First-principles data

When AgHf2 [I4/mmm, #139] is calculated with PBEsol, the enthalpy of formation is -0.14 eV per atom.
When Bi2TiZn [P3m1, #156] (+1.2% biaxial strain in the (0001) plane) is calculated with PBE, the (0001) out-of-plane strain is -2.005 %.